Q: What does GGA-PBEsol give for SrCuF₄ (I4₁/a, tetragonal)?
A: The net spin moment is 0.17 μB per atom.

Task: estimate the TM result for TaMnPtRh (I4̄m2, tetragonal).
Answer: net spin moment 0.00 μB per atom

Task: estimate the PBEsol+SOC result for CoRuAgCu (Pmm2).
Answer: net spin moment 0.53 μB per atom

Task: estimate the OFR2 result for MnPt₇ (I4/mmm, tetragonal).
Answer: net spin moment 0.57 μB per atom

Task: estimate the GGA-PBEsol result for RhAgP₂O₈ (C2/m, monoclinic).
Answer: net spin moment 0.00 μB per atom

Task: estimate the SCAN result for Ni₅Cu (P4/mmm, tetragonal).
Answer: net spin moment 0.58 μB per atom

Task: estimate the r²SCAN+rVV10 result for TiBr₂Cl (Ama2, orthorhombic).
Answer: net spin moment 0.00 μB per atom

Task: estimate the HSE12s result for LaCeCu₂Ge₂ (P6̄m2, hexagonal).
Answer: net spin moment 0.17 μB per atom